DFT results

PBE+D3(BJ) predicts that a nanosheet of 1T-TiSe2 in P-3m1, no. 164 (3-layer slab) has a mean density of states in a window of roughly ±0.2 eV centred on E_F of 0.291 states/eV per atom.
PBE gives the Pt (001) surface (slab thickness = 9.8 Å) a mean density of states in a window of roughly ±0.2 eV centred on E_F of 1.744 states/eV per atom.
PBEsol gives the ordered Hf0.5Ti0.5Si2 (010) surface in Amm2, no. 38 (slab thickness = 7.2 Å) a mean density of states in a window of roughly ±0.2 eV centred on E_F of 0.693 states/eV per atom.
optB88-vdW gives the PbSiGe2 (11-20) surface in P3m1, no. 156 (slab thickness = 4.1 Å) a mean density of states in a window of roughly ±0.2 eV centred on E_F of 0.617 states/eV per atom.
r2SCAN+D3(BJ) gives the HfZrCN (100) surface in Pmn21, no. 31 (slab thickness = 6.4 Å) a mean density of states in a window of roughly ±0.2 eV centred on E_F of 0.477 states/eV per atom.
rev-vdW-DF2 predicts that a nanosheet of PdPtSTe in R3m, no. 160 (4-layer slab) has a mean density of states in a window of roughly ±0.2 eV centred on E_F of 0.573 states/eV per atom.
PW91 predicts that the (001) face of wilkmanite (Ni3Se4) (slab thickness = 15.8 Å) has a mean density of states in a window of roughly ±0.2 eV centred on E_F of 0.706 states/eV per atom.
PBEsol predicts that the FeGa (110) surface in Pm-3m, no. 221 (slab thickness = 8.1 Å) has a mean density of states in a window of roughly ±0.2 eV centred on E_F of 0.945 states/eV per atom, a spin polarization ratio near the Fermi energy of -37.77 % and a maximum local spin moment of 2.212 μ_B.